First-principles data

compound; space group; theory; result
Lu2Co12P7; P-6, hexagonal; r2SCAN+DMFT at 600 K with a fixed double counting, paramagnetic, with an assumed rate for phonons; "DMFT-calculated specific electrical resistance at 600 K 197 μΩ cm; DFT+DMFT thermopower S(600 K) -28.1 μV/K"
LiNbO3-type ZnSnO3; R3c, rhombohedral; r2SCANh; ε(0) 15.1
Ag2CdSiTe3Se; Cm, monoclinic; r2SCAN; electronic dielectric permittivity εel (r2SCAN meta-GGA) 8.81
La2Zr2O5S2(0 0 1) surface; I4/mmm, tetragonal; r2SCAN; ionisation energy 6.49 eV